First-principles data

| Formula | Case | Theory | Remark | Core-electron binding energy shift ΔCEBE of In 3d from the In mean in the defect-free film [eV] |
|---|---|---|---|---|
| InGaZnO₄ (amorphous) | In atom (with a share of the trapped electrons; neighbours O at 2.07 and 2.19 Å; nearest metal Zn at 2.67 Å; 1.97 Å from the defect) at an O vacancy holding one H (charge -1; as H on metal; the missing O was bonded to 3 In and 1 Zn; nearest metals Zn at 1.6 Å, In at 2.0 Å, In at 2.3 Å, In at 2.5 Å and Ga at 3.6 Å) | HSE06 ΔSCF on r²SCAN geometries | not checked against measurements; a learned potential made the glass; metals trap two of the electrons, and in HSE06 such forms are almost never as stable as charge +1; without the cell's charged background, about 0.2 eV higher per unit of positive charge | -0.12 |
| In₂O₃ (amorphous) | In atom (neighbours O at 2.07, 2.19, 2.25, 2.26 and 2.59 Å; H at 1.84 Å; nearest metal In at 3.23 Å; 1.84 Å from the defect) at an O vacancy holding two H (charge 0; as two H on metals; the missing O was bonded to 4 In; nearest metals In at 2.0 Å, In at 2.1 Å, In at 2.9 Å, In at 3.2 Å and In at 3.6 Å) | HSE06 ΔSCF on r²SCAN geometries | not checked against measurements; a learned potential made the glass; the structure isn't a minimum in HSE06 | 0.35 |